{"compound": "Ti19Zn10O48", "space_group": "C2", "method": "DFT-HSE06", "E_hull (compound itself excluded from the hull) [meV atom⁻¹]": 103}